Simulation summary

compound, space group, case, method, remark, result
monoclinic InGaZnO4, P2/m, "F interstitial (F_{i}), Ga and Zn ordered in rows, charge 0, spin 1/2, about Cs symmetry, nucleus: Zn with 4 O at 1.96 to 1.99 Å, 3.53 Å from the atom with the most spin, mean of 2 alike", HSE, the isotropic part lacks core polarization, smallest-magnitude principal value of the ⁶⁷Zn hyperfine tensor -6.69 MHz; ⁶⁷Zn HFC tensor eigenvalue of intermediate magnitude -8.38 MHz; ⁶⁷Zn HFC tensor eigenvalue of greatest magnitude -9.95 MHz
free-standing (001) slab of tetragonal (P42/nmc) HfO2 with 6 cation layers, -, "indexed on a 3.6 × 3.6 × 5.2 Å cell, with 1 NH3 taken up on each face per 25 Å² cell", r²SCAN+rVV10, not checked against measurements, bulk energy of the parent phase with respect to monoclinic P21/c bulk 127.8 meV per cation
interstitial O near the interface of amorphous SiO2 on amorphous InGaZnO4, -, "0.4 Å into the amorphous InGaZnO4 from interface 2, bonded to 1 O + 1 Si at charge +1, bonded to 1 Si + 1 Zn at charge -2", r²SCAN, one site in one model; the glass itself may hold the carrier; the defect moves or rebonds away from this site; not converged with the cell's size; the same calculation in HSE06 missed its lab check, "Et − Ev (0/-2), a-InGaZnO4 0.79 eV"
otherwise H-passivated Si(001)-2×1 surface, -, "reaction B2H6(g) → BH3* + BH3(g) (dissociative adsorption; one BH3 stays on the Si atom) at the two atoms of one dimer (bare Si and bare Ge), 2.36 nm² cell", rev-vdW-DF2//r²SCAN+rVV10, not checked against measurements, "adsorption energy before reaction (negative if bound) -0.34 eV; reaction energy ΔE, separated reactants → separated products 0.74 eV; energy of the separated products relative to the separated reactants, at the best site found 0.31 eV"
anatase-phase TiO2 in which 1 Nd and 1 Ta replace Ti atoms in a cell of 8 formula units, -, "lowest arrangement found, stress-free, space group P1", LDA, not checked against measurements; 4f levels left out, computed Eg 2.23 eV
"SiCl2I* → SiCl2* + I* on C49 TiSi2(021) (Si-terminated, a < c < b setting)", -, -, rev-vdW-DF2, not checked against measurements; the surface itself rearranges; a bond is so stretched that an adsorbate may be little more than its pieces, reaction energy for separately adsorbed reactants and products -0.72 eV
cubic Ir, Fm-3m, C trapped at a vacancy, RPBE on rescaled r²SCAN geometries, not checked against measurements, log10 of the vacancy-to-host-atom ratio at which half of the carbon is trapped at 100 °C -14.2; log10 of the vacancy-to-host-atom ratio at which half of the carbon is trapped at 400 °C -8.2; log10 of the vacancy-to-host-atom ratio at which half of the carbon is trapped at 800 °C -5.5
pristine RuAl(110), -, "Cl atom (in Cl4Ta; bonded to Ta; one of 2 alike) of reacted TaCl5 (split into Cl4Ta (on Al and Ru) and Cl (on Al and Ru)), coverage 1.00 per nm²", r²SCAN ΔSCF on r²SCAN+rVV10 geometries, not checked against measurements; other products may be lower, "core-level shift (CLS) of Cl 2p3/2, after addition of the surface's pre-adsorption work function, with respect to the mean over the distinct Cl atoms bound to Ta in the free TaCl5 molecule -2.62 eV; initial-state part of the Cl 2p3/2 shift (relative to Cl bonded to Ta in gaseous TaCl5, the mean over its unlike such atoms, after adding the adsorbate-free surface's work function) -0.61 eV; final-state (screening) part of the Cl 2p3/2 shift (relative to Cl bonded to Ta in gaseous TaCl5, the mean over its unlike such atoms, after adding the adsorbate-free surface's work function) -2.01 eV"
vapor-phase SiH4 addition to MoOCl3 producing Mo(SiH3)(OH)Cl3, -, -, ωB97X-D3(BJ), -, 298 K reaction entropy at 1 bar -143.5 J/(mol K); ZPE correction to ΔH_rxn 11.3 kJ/mol
elementary step CN* -> C* + N* on the Mo(321) surface, -, -, optB88-vdW//rev-vdW-DF2, not checked against measurements, reaction energy for separately adsorbed reactants and products -0.23 eV
4H-SiC, P6_3mc, "C vacancy (VC), 4H polytype, charge +1, spin 1/2, on the quasi-cubic site of C, about Cs symmetry, nucleus: C with 4 Si at 1.85 to 1.90 Å, 1.85 Å from the atom with the most spin, mean of 2 alike", PBEsol on HSE06 geometries, -, "¹³C isotropic hyperfine parameter a_iso 20.4 MHz; dipolar part of the ¹³C hyperfine interaction, (A∥ − A_iso)/2 3.07 MHz; Voronoi atomic spin population ρ 0.034 electrons"
β-Si3N4(0001) with 6.0 NH2 and 6.0 NH per nm², -, "band of the symmetric N-H stretch of NH2 bonded to Hf (one mode per cell) at the reacting site after the step N-HfCl3* + NH3 → N-HfCl2(NH2)* + HCl (earlier: HfCl4 binds at N-H and loses Cl as HCl), 1.5 nm² cell", GGA-PBEsol, not checked against measurements; the product may have lower forms, "infrared intensity I⊥ (per cell, field perpendicular to the surface plane) 0.1 km/mol"
"GaN(0001), with OH on three in four of the top Ga atoms and H2O on the rest", -, "band of the O-H stretch of hydrogen-bonded OH2 bonded to Ga (the highest in wavenumber of 5 such; one mode per cell), 1.0 nm² cell", rev-vdW-DF2, not checked against measurements; the slab has an unscreened polarization field, "infrared intensity I⊥ (per cell, field perpendicular to the surface plane) 2.1 km/mol"
"P42/nmc-phase Hf0.5Zr0.5O2 whose cation sites are 6.25% Y and whose O sites are 1.56% vacant, the vacancies compensating the dopant", -, "clamped to the polar phase's (001) plane at -3% biaxial strain, in its own lowest orientation, one quasi-random Hf15Zr15Y2O63 cell", r²SCAN+rVV10, this method missed its lab check, "mean static relative permittivity at constant strain 37.8; zero-frequency relative permittivity along the film normal at constant strain, with the tetrad axis parallel to the normal 19.3; lowest principal low-frequency permittivity at constant strain, electronic plus ionic 19.3; median principal value of the static relative permittivity tensor, constant strain 42.5; highest principal static k value at fixed strain 51.8"
cubic Li2PdGa, F-43m, "(111) top surface, current in that plane and perpendicular to [10-1], single crystal with fully diffuse surfaces", r²SCAN + a Boltzmann size-effect model, not checked against measurements; its bulk resistivity comes from a calculation that missed its lab check, 295 K resistivity of a 5 nm-thick film 16.5 uOhm cm; 295 K resistivity of a 10 nm-thick film 12.5 uOhm cm; 295 K resistivity of a 20 nm-thick film 10.5 uOhm cm
"decomposition CH3CH* → CH2CH* + H* over Si-terminated PtSi(011), indexed with b < a < c", -, -, RPBE//rev-vdW-DF2, -, reaction barrier measured from the adsorbed reactant 0.31 eV
"bare Si(100), with buckled dimers (p(2×2)) versus methylated amorphous SiO2 (a model of SiOCH), with 2.8 Si-CH3 and 1.4 OH per nm²", -, "initial uptake of AsH3 with no inhibitor, precursor at 10 Pa", transition-state theory on optB88-vdW//r²SCAN+rVV10 (no better than guessing on published processes), "r2SCAN+rVV10 missed its lab check on sticking probabilities; first steps on ideal surfaces, not a film's selectivity; one patch of a glass that a learned potential made; the slab may have a lower form; this approach missed its lab check on selectivity", log₁₀ of the uptake rate on bare Si relative to that on SiOCH (T = 400 °C) 17.8
otherwise Cl-passivated Si(001)-2×1 surface, -, "reaction GeH4(g) → GeH3* + H* (dissociative adsorption) at the two atoms of one dimer (bare Si and bare Si), 2.36 nm² cell", transition-state theory on rev-vdW-DF2//r²SCAN+rVV10, r2SCAN+rVV10 missed its lab check on barriers, log10(k/s⁻¹) from the adsorbed state at 800 °C 11.0; log10(k/s⁻¹) from the adsorbed state at 1000 °C 11.2
dissociative attachment process e + Zr(O)H → H⁻ + ZrO in the gas phase, -, -, PBE0-D3(BJ)//ωB97X-D3(BJ), not checked against measurements; a ground state's spin is unsure, thermochemical threshold at 0 K 2.18 eV
"hydroxylated α-cristobalite SiO2(101) (single silanols, 4.9 OH/nm²)", -, "O atom (in C6H19GaHfN3O2; bonded to Ga and Hf) of the adsorbed product of the step Ga-O-H* + Hf(NMe2)4 → Ga-O-Hf(NMe2)3* + HNMe2 (earlier: GaMe3 binds at O-H and loses Me as CH4, then H2O replaces the grafted group's Me with OH, releasing CH4 (twice)), coverage 0.61 per nm²", r²SCAN on r²SCAN+rVV10 geometries, the product may have lower forms, "initial-state Bader charge of O (no core hole) -1.27 e; Bader atomic charge q(O) in the core-hole final state, hole charge counted -0.73 e; Bader electrons gained by the adsorbate upon core-hole creation (overestimates the charge transfer) 0.14"
cubic CoSi2, Fm-3m, Cu on the Si site (CuSi), r²SCAN, -, point-defect relaxation volume from a 192-site supercell calculation 1.5 Å^3; separation between the defect atom and its nearest Co neighbour 2.32 Å; net atomic charge of the Cu defect atom from Bader analysis 0.09 e
the second transition state in the aqueous cleavage of the B-O bond of B(OH)F-OSi(OH)3 (a cluster model of borosilicate glass) by H3PO4, -, "3 further explicit waters, etchant at 1 mol/L, associative path; at this point: 2 H transfers", ωB97M-V/SMD//B3LYP-D4, -, B-O WBO (bond to leaving group) 0.68; partial charge on the central B from IAO population analysis 0.95 e; IAO charge on the leaving O -0.84 e
wurtzite ZnO with Si on 2.08% of the cation sites and compensating vacancies on 2.08% of the cation sites, -, "stress-free, one quasi-random Zn46SiO48 cell, single domain", r²SCAN, the same calculation in r2SCAN+rVV10 missed its lab check, "piezoelectric strain constant d33 11.9 pm/V; piezoelectric strain constant d31 -6.0 pm/V; piezoelectric strain constant d15 -13.1 pm/V; film piezoelectric modulus d33,f under substrate clamping, along c 5.95 pm/V"
the reactant complex of the gas-phase oxidative addition RhCl(CO) + N2H4 → Rh(NH2)2Cl(CO), -, triplet, PBE0-D3(BJ)//ωB97X-D3(BJ), not checked against measurements, ΔH_298 with respect to the isolated reactants -98.6 kJ/mol